{"formula": "indium interstitial close to the amorphous HfO2/amorphous In3GaZn2O8 interface", "case": "2.3 Å into the amorphous In3GaZn2O8 from interface 1, bonded to 5 O at charge +3, bonded to 1 In + 4 O at charge +1", "xc": "HSE06", "remark": "one site in one model", "net spin magnetic moment in charge state +3 [μB]": 0.00, "closest-neighbor bond length of the In atom, to O, charge state +3 [Å]": 2.053, "IAO atomic charge of In for the defect in charge state +3 [e]": 1.19}